First-principles data

Q: What does DFT-PBEsol give for rhombohedral MnO8V3Zn2 (R-3m) (+0.75% isotropic strain within the (0001) plane)?
A: The atomic volume is 10 Å³/atom.

Task: estimate the DFT-HSE06 result for trigonal AlAs2In2P (P3m1) (under an applied pressure of 6 GPa).
Answer: atomic volume 24 Å³/atom

Q: What does MACE-MPA-0 (machine-learned potential) give for rhombohedral Bi2Eu3 (R-3c) (remark: doubtful: it relaxed to a cell whose proportions differ from the given one's by over 8%)?
A: The atomic volume is 44 Å³/atom.

Q: What does vdW-DF2 give for Ag8Sn (I4/mmm)?
A: The atomic volume is 21 Å³/atom.

Task: estimate the MACE-MPA-0 (machine-learned potential) result for monoclinic AuNiRuSi3 (Pm).
Answer: atomic volume 14 Å³/atom

Q: What does DFT-PBEsol give for tetragonal Se4SnZn3 (I-42m)?
A: The atomic volume is 26 Å³/atom.

Task: estimate the DFT-PBEsol result for orthorhombic B2Fe3In2 (Cmmm).
Answer: atomic volume 12 Å³/atom

Task: estimate the TM result for hexagonal HfPPd (P-62m).
Answer: atomic volume 15 Å³/atom

Task: estimate the DFT-PBEsol result for cubic Cu2Ta (Fd-3m).
Answer: atomic volume 13 Å³/atom

Task: estimate the DFT-HSE06 result for trigonal CdMg5S5Se (P3m1).
Answer: atomic volume 24 Å³/atom

Task: estimate the DFT-PBEsol result for rhombohedral Cs2O8SrTe2 (R-3m).
Answer: atomic volume 19 Å³/atom

Q: What does BLYP give for cubic Cu4IrNb (F-43m)?
A: The atomic volume is 14 Å³/atom.

Q: What does DFT-PBEsol give for monoclinic Au3CuRe (C2/c)?
A: The atomic volume is 16 Å³/atom.

Q: What does DFT-r2SCAN give for Pt7Si (Fm-3m)?
A: The atomic volume is 15 Å³/atom.

Q: What does DFT-PBEsol give for rhombohedral Cd2Ga3Zn3 (R32)?
A: The atomic volume is 18 Å³/atom.

Q: What does HSE12s+SOC give for YCuGa (C2/m)?
A: The atomic volume is 19 Å³/atom.